First-principles data

Q: What does rev-vdW-DF2 give for *NH2N → *NHN + *H over Ru(0001) (remark: this method missed its lab check)?
A: The E_a from the adsorbed reactant is 1.07 eV.

Q: What does RPBE//rev-vdW-DF2 give for the reaction CH2CH(CH2)O* → CH2CH(CH)O* + H* on Mo(321)?
A: The E_a from the adsorbed reactant is 1.18 eV.